According to r2SCAN+rVV10, a single Zn adatom on 1L-MoS₂ has a distance to the nearest S atom (at its lowest site) of 3.22 Å, a height above the clean surface's outermost atom (at its lowest site) of 2.65 Å, a Bader charge (at its lowest site) of 0.10 e and a magnitude of its Hirshfeld spin moment (at its lowest site) of 0.00 μB.